Computed values

Calculations on an O atom (neighbours Ga at 1.93 Å (which has 3 O), Zn at 1.96 Å (4 O), In at 2.13 Å (5 O), Zn at 2.25 Å (5 O); 3.06 Å from the defect) at an O vacancy (charge 0; the missing O was bonded to 2 Ga and 1 Zn; nearest metals Ga at 1.5 Å, Ga at 1.7 Å, Zn at 2.0 Å, Zn at 3.5 Å and Ga at 3.6 Å) in a-InGaZnO (In:Ga:Zn = 1:1:2) (convolved with a 1 eV broadening function, energies calibrated on the observed peak of ZnO) with r2SCAN with half a core hole (remark: such values missed their lab check; a learned potential made the glass) yield an oxygen K-edge XAS onset (0.25 Mb cross-section threshold) of 531.35 eV, a centre of gravity of the oxygen K-edge X-ray absorption spectrum over 528–548 eV of 538.89 eV, an O K-edge XAS peak position (1st of 3 peaks) of 534.0 eV, a photon energy of O K-edge absorption peak 2 of 3 of 538.7 eV and an energy of the 3rd of 3 absorption maxima at the oxygen K edge of 543.0 eV.
With r2SCAN with a full core hole, we obtain for an O atom (neighbours Ga at 1.83 Å (which has 5 O), Ga at 1.84 Å (4 O), Zn at 2.11 Å (5 O)) in amorphous Ga-Zn oxide (Ga:Zn = 5:1) (defect-free, quenched sample 3, 1 eV broadening, energy scale calibrated to ZnO's measured peak) (remark: such values missed their lab check; a learned potential made the glass) an oxygen K-edge XAS onset (0.25 Mb cross-section threshold) of 532.43 eV, a centre of gravity of the oxygen K-edge X-ray absorption spectrum over 528–548 eV of 538.43 eV and an E_peak of the O K-edge absorption (single peak) of 534.7 eV.
With r2SCAN with half a core hole, we obtain for an O atom (neighbours Ga at 2.01 Å (which has 4 O), Ga at 2.01 Å (4 O), Zn at 2.06 Å (4 O), Zn at 2.14 Å (4 O); 2.21 Å from the defect) at an O vacancy (charge +2; the missing O was bonded to 1 In, 1 Ga and 2 Zn; nearest metals Zn at 2.1 Å, Zn at 2.2 Å, In at 2.4 Å, Ga at 2.5 Å and In at 3.0 Å) in a-InGaZnO (In:Ga:Zn = 2:1:3) (convolved with a 1 eV broadening function, energies calibrated on the observed peak of ZnO) (remark: such values missed their lab check; a learned potential made the glass) an oxygen K-edge XAS onset (0.25 Mb cross-section threshold) of 532.65 eV, a centre of gravity of the oxygen K-edge X-ray absorption spectrum over 528–548 eV of 538.30 eV and an E_peak of the O K-edge absorption (single peak) of 535.5 eV.
Calculations on the O atom (of those within 4 Å) whose 1s level changes most at an O vacancy (charge +2) in amorphous In-Ga-O with In:Ga = 2:1 with r2SCAN with a full core hole (remark: such values missed their lab check; a learned potential made the glass; some sites aren't minima in HSE06; some sites include a lasting rearrangement of the glass) yield a mean O K-edge absorption onset over the 5 sites bonded to 3 In (cross-section threshold 0.25 Mb, 1 eV broadening, calibrated to the measured ZnO peak) of 531.30 eV, an average O K-edge NEXAFS onset energy (6 sites each bonded to 3 In and 1 Ga, 0.25 Mb cross-section criterion, 1 eV broadening, aligned using the experimental ZnO peak) of 531.60 eV, an average O K-edge NEXAFS onset energy (4 sites each bonded to 1 In and 2 Ga, 0.25 Mb cross-section criterion, 1 eV broadening, aligned using the experimental ZnO peak) of 532.31 eV, an O K-edge XAS centroid (528–548 eV, 1 eV broadening, calibrated to the measured ZnO peak, averaged over 35 sites) of 538.49 eV, a normalized first moment of the O K-edge XAS over 528–548 eV (1 eV broadening, energy axis aligned to the experimental ZnO peak, lowest of 35 sites) of 537.92 eV and a max E_centroid across 35 sites for O K-edge XAS (528–548 eV, 1 eV broadening, calibrated on the measured ZnO peak) of 538.96 eV.